- wurtzite aluminum nitride, substitutional Ce on the Al site: r2SCAN with HSE06 band edges (remark: not checked against measurements) maximum stable charge state, q_max 1 e, minimum stable charge q_min -1 e
- C-type yttrium(III) oxide, substitutional Pd on the Y site, on the 8a site with 6 O neighbours at a mean 2.28 Å: r2SCAN with HSE06 band edges maximum stable charge state, q_max 1 e, minimum stable charge q_min -3 e
- ZrO2 (P42/nmc), interstitial Ar: HSE06 (remark: a lower state may be missing; the carriers may be the host's own; a further charge may be stable; this method missed its lab check) maximum stable charge state, q_max 4 e
- ordered PbZr0.5Ti0.5O3 (R3m, rhombohedral), Ni at an interstitial site: HSE06 (remark: a lower state may be missing; a further charge may be stable; this method missed its lab check) maximum stable charge state, q_max 4 e, minimum stable charge q_min 0.00 e